Computed values

Ba4 Ca5 Sr4(101) (space group I4/m), 16.5 Å thick; r2SCAN meta-GGA; density of states within about 0.2 eV of the Fermi energy: 1.408 states/eV per atom
YZr4N4 (space group I4/m), (001) surface, 4.5 Å film; DFT (PBEsol); density of states within about 0.2 eV of the Fermi energy: 0.395 states/eV per atom
La1 Mg2 Zn2 (space group I4/mmm); HSE06 hybrid DFT; density of states within about 0.2 eV of the Fermi energy: 0.657 states/eV per atom
Ag1 Zn2 Zr1(110) (space group Fm-3m), 11.3 Å thick; rev-vdW-DF2; density of states within about 0.2 eV of the Fermi energy: 0.586 states/eV per atom
In2 Ir1 Mg4 Pt1 (space group P-6m2); HSE12; density of states within about 0.2 eV of the Fermi energy: 0.410 states/eV per atom
YPd2ZnGa2 (space group P-3m1); r2SCAN meta-GGA; density of states within about 0.2 eV of the Fermi energy: 0.410 states/eV per atom
N1 Sn1 Ti2, (11-20)-oriented film, approximately 8 Å thick, indexed in the ordered unit cell, with Si on the outermost Sn sites; HSE06 hybrid DFT; density of states within about 0.2 eV of the Fermi energy: 0.323 states/eV per atom; spin polarization near the Fermi level: 1.36 %; maximum local spin moment: 0.456 μB
Co1 Ti3(100) (space group Imm2), 8.6 Å thick; vdW-DF3-opt2; density of states within about 0.2 eV of the Fermi energy: 1.444 states/eV per atom